First-principles data

r2SCAN run on CaCuTi(PO4)3 in R3c finished: net magnetization = 0.0 μB per atom
r2SCAN run on CrNiRuGa in F-43m finished: net magnetization = 0.8 μB per atom
r2SCAN+rVV10 run on Sr2AgPbCl8 in P-1 finished: net magnetization = 0.0 μB per atom
r2SCAN run on Pu2Pt2In in P4/mbm finished: net magnetization = 0.0 μB per atom
r2SCAN run on CaFeNiP2 in I-4m2 finished: net magnetization = 0.0 μB per atom
r2SCAN run on SrMnAl3 in Pm-3m finished: net magnetization = 0.0 μB per atom
r2SCAN+rVV10 run on NbI3 in C2/m finished: net magnetization = 0.0 μB per atom
r2SCAN+rVV10 run on AgUSe3 in R-3 finished: net magnetization = 0.0 μB per atom
r2SCAN run on SrFePtO6 in P312 finished: net magnetization = 0.0 μB per atom
r2SCAN+rVV10 run on GdSeAt in Pmmn finished: net magnetization = 0.0 μB per atom
r2SCAN+rVV10 run on RbPuSnBr6 in P1 finished: net magnetization = 0.6 μB per atom
r2SCAN run on VNiZn2 in P4mm finished: net magnetization = 0.0 μB per atom
r2SCAN run on Mn2AuC in P63/mmc finished: net magnetization = 0.0 μB per atom
r2SCAN run on Ba8InAl2 in Immm finished: net magnetization = 0.1 μB per atom
r2SCAN run on RhSnIrO6 in P42nm finished: net magnetization = 0.0 μB per atom
r2SCAN+U run on MgCrP2O7 in P21/c finished: net magnetization = 0.0 μB per atom
r2SCAN run on Ti9S2 in I41/amd finished: net magnetization = 0.0 μB per atom
r2SCAN run on La2NiScSe5 in Cmc21 finished: net magnetization = 0.0 μB per atom
r2SCAN+U run on K4CaNp3O12 in Im-3m finished: net magnetization = 0.0 μB per atom
r2SCAN+U+rVV10 run on Cs3NaMn2Cl9 in P-3m1 finished: net magnetization = 0.6 μB per atom
r2SCAN+rVV10 run on Rb3AcNp2S6 in C2/m finished: net magnetization = 0.7 μB per atom
r2SCAN+U run on La2NiO3F2 in Cccm finished: net magnetization = 0.0 μB per atom
r2SCAN run on ScVRu in Cmcm finished: net magnetization = 0.0 μB per atom
r2SCAN run on ordered Zr0.75Ti0.25Mn2 in P1 finished: net magnetization = 0.0 μB per atom